Computed values

Formula  System  Functional  Remark  Harmonic vibrational frequency (intensity-weighted average) [cm⁻¹]
Q³ α-cristobalite SiO2(101) surface (4.9 SiOH nm⁻²)  band of the bend of OH bonded to Hf and Ta (mixed with the Ta-O stretch of OH bonded to Ta; bend of OH bonded to Ta; the higher in wavenumber of 2 such; 2 modes per cell) at the reacting site after the step Ta-O-H* + HfCl4 → Ta-O-HfCl3* + HCl (earlier: TaCl5 binds at O-H and loses Cl as HCl, then H2O replaces the grafted group's Cl with OH, releasing HCl (four times)), 1.6 nm² per periodic cell  rev-vdW-DF2  such values missed their lab check in r2SCAN+rVV10; the product may have lower forms  775